With DFT (r2SCAN), we obtain for a neutral W-on-Nb antisite (next to 8 Nb) in Nb5W [Cmmm, orthorhombic] (24-atom simulation cell) a near-Fermi-level density of states (DOS, window half-width ≈ 0.4 eV) of 1.127 states/eV per atom.

With hybrid DFT (HSE06), we obtain for a neutral Rh-on-Au antisite (4-fold site) in La2RhAu3Zn4 [P-4m2] (30-atom cell) a near-Fermi-level density of states (DOS, window half-width ≈ 0.4 eV) of 0.455 states/eV per atom.

Calculations on a neutral In-on-Pt antisite (site 2 of 4) in Ti2Pt9In [P4/mmm, tetragonal] (24-atom simulation cell) with optB88-vdW yield a near-Fermi-level density of states (DOS, window half-width ≈ 0.4 eV) of 0.628 states/eV per atom.

Calculations on a neutral La-on-Al antisite in La6Al2O [Fm-3m, cubic] (36-atom simulation cell) with v2-sregTM yield a near-Fermi-level density of states (DOS, window half-width ≈ 0.4 eV) of 1.200 states/eV per atom.

Calculations on La2CuSi [R3m, rhombohedral] with DFT (PBEsol) yield a near-Fermi-level density of states (DOS, window half-width ≈ 0.4 eV) of 0.652 states/eV per atom.

Calculations on a Re-on-W substitution (site 1 of 3) in W3Rh5 [Amm2, orthorhombic] (substitution level 1/12) with OFR2 yield a near-Fermi-level density of states (DOS, window half-width ≈ 0.4 eV) of 0.759 states/eV per atom.

Calculations on CaPt4P2 [P42/mnm, tetragonal] with hybrid DFT (HSE06) yield a near-Fermi-level density of states (DOS, window half-width ≈ 0.4 eV) of 0.372 states/eV per atom.

With DFT-LDA, we obtain for a neutral Ca-site vacancy in CaAgAl6 [P4/mmm, tetragonal] (32-atom simulation cell) a near-Fermi-level density of states (DOS, window half-width ≈ 0.4 eV) of 0.291 states/eV per atom.

Calculations on TaV5Rh2 [P-4m2, tetragonal] with SOGGA11 yield a near-Fermi-level density of states (DOS, window half-width ≈ 0.4 eV) of 0.976 states/eV per atom.

With BLYP, we obtain for an In-on-Sb substitution in Pt7Sb [Fm-3m, cubic] (doped with 25% indium) a near-Fermi-level density of states (DOS, window half-width ≈ 0.4 eV) of 0.992 states/eV per atom.

Calculations on a neutral Bi-on-Fe antisite in Ba3Fe2BiO9 [P-3m1, trigonal] (30-atom simulation cell) with r2SCAN+rVV10 yield a near-Fermi-level density of states (DOS, window half-width ≈ 0.4 eV) of 0.076 states/eV per atom, a spin polarisation near the Fermi level of 10.76 %, a total spin magnetic moment of the cell of 13.01 μ_B and a maximum local spin moment of 3.915 μ_B.

Calculations on Ta2W3CrN6 [C2/m, monoclinic] with MS-B86bl yield a near-Fermi-level density of states (DOS, window half-width ≈ 0.4 eV) of 0.385 states/eV per atom.

Calculations on a Re-on-Ge substitution in Hf3Ge2 [P4/mbm, tetragonal] (substitution level 1/12) with HSEsol yield a near-Fermi-level density of states (DOS, window half-width ≈ 0.4 eV) of 0.471 states/eV per atom.

Calculations on MnNb5Ge2 [P-4m2] with DFT (r2SCAN) (remark: doubtful: a missing or small moment may come from starting with too little spin, or none) yield a near-Fermi-level density of states (DOS, window half-width ≈ 0.4 eV) of 0.739 states/eV per atom, a GH of 92.85 GPa, a Young's modulus (Voigt–Reuss–Hill average) of 239.8 GPa, a maximum zone-centre vibrational frequency of the computational cell of 278.5 cm^-1 and a Mn3Ge–Nb3Ge mixing energy (Pm-3n endmembers as reference) of 44.28 meV per atom.

With DFT (PBEsol), we obtain for BaPtPd2 [C2/m, monoclinic] a near-Fermi-level density of states (DOS, window half-width ≈ 0.4 eV) of 0.633 states/eV per atom.

With hybrid DFT (HSE06), we obtain for a neutral Ga-on-Ge antisite in Sc3RuGa3Ge2 [P31m, trigonal] (54-atom simulation cell) a near-Fermi-level density of states (DOS, window half-width ≈ 0.4 eV) of 0.202 states/eV per atom.

Calculations on TiMo [Pm-3m, cubic] with revTPSS yield a near-Fermi-level density of states (DOS, window half-width ≈ 0.4 eV) of 1.535 states/eV per atom.

With DFT (r2SCAN), we obtain for a Ga-on-B substitution (7-fold site) in NiB4 [R-3m, rhombohedral] (substitution level 1/52) a near-Fermi-level density of states (DOS, window half-width ≈ 0.4 eV) of 0.158 states/eV per atom.

With r2SCAN-L, we obtain for a neutral In-site vacancy (site 1 of 4) in In4Al2N5As [Cm, monoclinic] (36-atom simulation cell) a near-Fermi-level density of states (DOS, window half-width ≈ 0.4 eV) of 0.197 states/eV per atom.

With DFT-LDA, we obtain for TiWCoPt [Pmmm] a near-Fermi-level density of states (DOS, window half-width ≈ 0.4 eV) of 0.914 states/eV per atom.

With hybrid DFT (HSE06), we obtain for La2Pd4As3P [P-4m2] a near-Fermi-level density of states (DOS, window half-width ≈ 0.4 eV) of 0.277 states/eV per atom.

Calculations on an Ag-on-Pb substitution in PtPb2 [I4/mcm, tetragonal] (substitution level 1/16) with hybrid DFT (HSE06) yield a near-Fermi-level density of states (DOS, window half-width ≈ 0.4 eV) of 0.418 states/eV per atom.

Calculations on Nb2Mn3Ge [P63/mmc, hexagonal] with SOGGA yield a near-Fermi-level density of states (DOS, window half-width ≈ 0.4 eV) of 1.073 states/eV per atom, a spin polarisation near the Fermi level of 45.52 % and a maximum local spin moment of 1.220 μ_B.

With DFT-LDA, we obtain for Zr6MnBi2 [P-62m] a near-Fermi-level density of states (DOS, window half-width ≈ 0.4 eV) of 0.980 states/eV per atom, a spin polarisation near the Fermi level of -0.24 % and a maximum local spin moment of 0.523 μ_B.

With HSEsol, we obtain for Cd6SSe5 [Cmmm, orthorhombic] (remark: doubtful: the average over energy may be far from the value at the Fermi level itself, and can even change the other way) a near-Fermi-level density of states (DOS, window half-width ≈ 0.4 eV) of 0.123 states/eV per atom.

Calculations on Sc5Sb2P2Se [C2/m, monoclinic] with MS0 yield a near-Fermi-level density of states (DOS, window half-width ≈ 0.4 eV) of 0.240 states/eV per atom.

Calculations on a Ru-on-Co substitution in a sheet of CoO2 (substitution level 1/12) with hybrid DFT (HSE06) yield a near-Fermi-level density of states (DOS, window half-width ≈ 0.4 eV) of 0.000 states/eV per atom, a total spin magnetic moment of the cell of 13 μ_B and a maximum local spin moment of 1.888 μ_B.

With DFT (r2SCAN), we obtain for a neutral Mg-on-Sn antisite (site 2 of 4) in MgLa2Sn9 [P4/mmm, tetragonal] (24-atom simulation cell) a near-Fermi-level density of states (DOS, window half-width ≈ 0.4 eV) of 0.488 states/eV per atom.

Calculations on a neutral Se-on-Sc antisite (next to 1 Au and 5 Se) in Sc4AuSe3 [P2/c, monoclinic] (32-atom simulation cell) with DFT (PBEsol) yield a near-Fermi-level density of states (DOS, window half-width ≈ 0.4 eV) of 0.532 states/eV per atom.

Calculations on a neutral Pd-on-Au antisite in Pd7Au2 [P-31m, trigonal] (27-atom simulation cell) with r2SCAN+SOC yield a near-Fermi-level density of states (DOS, window half-width ≈ 0.4 eV) of 1.434 states/eV per atom.

Calculations on CrGaAl2 [I4/mmm, tetragonal] with SOGGA11 yield a near-Fermi-level density of states (DOS, window half-width ≈ 0.4 eV) of 0.417 states/eV per atom and a maximum local spin moment of 1.553 μ_B.

Calculations on WMo2CrC4 [Imm2, orthorhombic] with DFT (r2SCAN) yield a near-Fermi-level density of states (DOS, window half-width ≈ 0.4 eV) of 0.246 states/eV per atom.